First-principles data

[ωB97M-V/C-PCM//B3LYP-D4 with no outer waters] the aqueous equilibrium [Zr(OH)2(H2O)6]²⁺ + C2H4O2 ⇌ [Zr(C2H3O2)(OH)(H2O)6]²⁺ + H2O, ligand, in any protonation state: acetate (remark: not checked against measurements, and ωB97M-V/SMD's mean absolute error on binding constants is 8.1 log units): log Keq at 25 °C = 1.2
[r2SCAN meta-GGA] amorphous mixed oxide of indium, gallium and zinc in the atomic proportions 1:2:1, O atom (bonded to 1 In and 2 Ga at 1.84 to 2.24 Å), non-defective cell, melt-quench realization 3 (remark: such values missed their lab check; a learned potential made the glass): C_Q(¹⁷O) = 5.52 MHz, η (EFG) = 0.17
[RPBE] S at the Σ19 (331)[1-10] symmetric tilt grain boundary in fcc Cu, areal solute density 0.9 atoms/nm² (remark: the same calculation in r2SCAN missed its lab check): solute segregation energy from its most stable site in bulk Cu to the most favourable segregation site (negative for exothermic segregation) = -0.56 eV
[r2SCAN+rVV10] adsorbate-free W(110), surface W atom (bonded to 10 W, and to O and Ru of the adsorbate; 0.1 Å above the adsorbate-free surface's top heavy atom; one of 2 alike) beside reacted RuO4 (split into Ru (on W) and 4 × O (on W)), surface coverage 0.88 nm⁻² (remark: other products may be lower): shortest W-W bond distance = 2.70 Å, maximum bond distance r_max(W–W) = 3.19 Å, interatomic distance of the W-O bond (substrate to adsorbate) = 2.08 Å, interatomic distance of the W-Ru bond (substrate to adsorbate) = 2.78 Å